| Compound | Symmetry | Functional | Remark | Enthalpy of formation [eV atom⁻¹] |
|---|---|---|---|---|
| monoclinic CsRbTl$_{2}$Hg$_{2}$S$_{4}$ | P2 | PBEsol | - | -0.5 |
| monoclinic ordered GaP$_{0.5}$As$_{0.5}$ | P2$_{1}$/m | r²SCAN | - | -0.3 |
| monoclinic La$_{3}$YO$_{8}$ | Cm | TM | doubtful: it includes the strain energy of another functional's geometry | -3.0 |
| hexagonal ordered Ti$_{0.75}$Hf$_{0.25}$ | P6$_{3}$/mmc | MS-PBEl | - | 0.0 |
| orthorhombic CsIn$_{2}$ | Imma | r2SCAN+D3(BJ)-ATM | - | -0.2 |
| ZrWVN2 | Cc | MACE-MPA-0 (machine-learned potential) | - | -0.9 |
| triclinic NaLi$_{5}$Cl$_{3}$Br$_{3}$ | P1 | r2SCAN+rVV10 | - | -2.0 |
| rhombohedral MnGe$_{4}$SSe$_{4}$ | R3m | PET-OMat-S (machine-learned potential) | not the ground state | -0.3 |
| monoclinic HfNb$_{5}$ | C2/m | PET-MAD-S 1.6 (machine-learned potential) | - | 0.0 |
| tetragonal TaCoAl$_{5}$ | P4/mmm | HSE06 | - | -0.3 |
| trigonal Cu$_{2}$Al$_{3}$ | P$\bar{3}$m1 | SCAN | - | -0.3 |
| hexagonal LuZrZn$_{6}$ | P$\bar{6}$m2 | OFR2 | doubtful: it includes the strain energy of another functional's geometry | -0.3 |
| monoclinic Y$_{2}$CuAl$_{3}$ | Cm | r2SCAN+SOC | - | -0.5 |
| Rh3In4 | R-3m | rSCAN | doubtful: it includes the strain energy of another functional's geometry | -0.5 |
| orthorhombic NbWRuCu | Pmm2 | PET-OMat-S (machine-learned potential) | - | 0.1 |
| tetragonal Al$_{5}$Y | P4/mmm | PBEsol | - | -0.1 |
| orthorhombic HfTi$_{2}$Ru$_{3}$Fe$_{3}$Ge$_{3}$ | Imm2 | vdW-DF2 | - | -0.4 |
| cubic MgYPdAg | F$\bar{4}$3m | r²SCAN | - | -0.5 |
| tetragonal IrPO$_{4}$ | I4$_{1}$md | MACE-MPA-0 (machine-learned potential) | - | -1.2 |
| tetragonal HfCuAl$_{5}$ | P4/mmm | r²SCAN | - | -0.3 |
| monoclinic CsNa$_{2}$SbSeS$_{3}$ | Cm | PET-OMat-S (machine-learned potential) | - | -0.8 |
| rhombohedral YPdAu$_{4}$ | R3m | MACE-MPA-0 (machine-learned potential) | - | -0.5 |
| Ba2ScSbO6 | Fm-3m | r2SCAN+D3(BJ) | - | -3.0 |
| tetragonal Sn$_{3}$Te | P4/mmm | r2SCAN+rVV10 | - | -0.1 |
| monoclinic WTiN | C2/m | r2SCAN+SOC | - | -0.8 |
| orthorhombic Al$_{3}$BP$_{3}$As | Pmm2 | AM05 | doubtful: it includes the strain energy of another functional's geometry | -0.3 |
| rhombohedral Pb$_{3}$PtS$_{7}$Te | R3m | r2SCAN+rVV10 | - | -0.3 |
| rhombohedral HfV$_{3}$S$_{6}$ | R$\bar{3}$ | HSE06 | - | -1.1 |
| HfSnSe4 | C2/m | rVV10 | - | -0.7 |
| hexagonal GaBNAs | P$\bar{6}$m2 | PET-OMAD-S+D3(BJ) (machine-learned potential) | - | 0.2 |
| rhombohedral Y$_{2}$SeH$_{4}$ | R$\bar{3}$m | r2SCAN+D3(BJ) | - | -1.2 |
| orthorhombic NaS$_{3}$ | Imm2 | PBEsol | - | -0.4 |